DFT results

α-Bi$_{2}$B$_{8}$O$_{15}$ by r²SCAN -> wavenumber of the most intense infrared band 1259 cm-1, IR intensity of the most intense mode 3271 km/mol, total infrared intensity 26107 km/mol, wavenumber of the highest-lying longitudinal polar phonon 1558 cm-1
monoclinic KAlF$_{4}$ (P2$_{1}$/m) by r²SCAN -> wavenumber of the most intense infrared band 324 cm-1, IR intensity of the most intense mode 330 km/mol, total infrared intensity 1697 km/mol, wavenumber of the highest-lying longitudinal polar phonon 787 cm-1
tetragonal Ag$_{2}$AlBS$_{4}$ (I$\bar{4}$) by r²SCAN -> wavenumber of the most intense infrared band 604 cm-1, IR intensity of the most intense mode 1277 km/mol, total infrared intensity 3225 km/mol, wavenumber of the highest-lying longitudinal polar phonon 635 cm-1
anti-K2NiF4-type Ca$_{4}$Bi$_{2}$O by r²SCAN+rVV10 and r²SCAN -> wavenumber of the most intense infrared band 328 cm-1, IR intensity of the most intense mode 1823 km/mol, total infrared intensity 3835 km/mol, wavenumber of the highest-lying longitudinal polar phonon 374 cm-1